Simulation summary

According to optB88-vdW, the (001) surface of SnGe3 [Cmcm] (6.3 Å film, hydrogen-capped) has a γ (relative to bulk and molecular H2) of 0.381 J/m2.

At the PET-OMat-S (machine-learned potential) level, the (100) surface of SnGe [P21] (12.6 Å film, hydrogen-capped) shows a γ (relative to bulk and molecular H2) of 0.410 J/m2.

At the SevenNet-l3i5 (machine-learned potential) level, the (110) face of tetragonal SnGe4 [I41/a, #88] (9.8 Å film, hydrogen-capped) shows a γ (relative to bulk and molecular H2) of 0.675 J/m2.

At the DFT (PBEsol) level, the (110) surface of SnSiGe2 [Imm2] (11.8 Å film, hydrogen-capped) shows a γ (relative to bulk and molecular H2) of 0.307 J/m2.

According to DFT (PBEsol), the (100) surface of Ge2Si [Cmc21] (11.8 Å film, hydrogen-capped) has a γ (relative to bulk and molecular H2) of 0.281 J/m2.

At the WC level, the (100) face of orthorhombic SiGe [Pnnm, #58] (11.1 Å film, hydrogen-capped) (remark: doubtful: it includes the strain energy of another functional's geometry) shows a γ (relative to bulk and molecular H2) of 0.545 J/m2.

At the r2SCAN meta-GGA level, the (100) face of monoclinic Ge3Si [P21/m, #11] (13.7 Å film, hydrogen-capped) shows a γ (relative to bulk and molecular H2) of 0.299 J/m2.

At the r2SCAN meta-GGA level, the (110) face of orthorhombic SnGe5 [Cmc21, #36] (12.3 Å film, hydrogen-capped) shows a γ (relative to bulk and molecular H2) of 0.386 J/m2.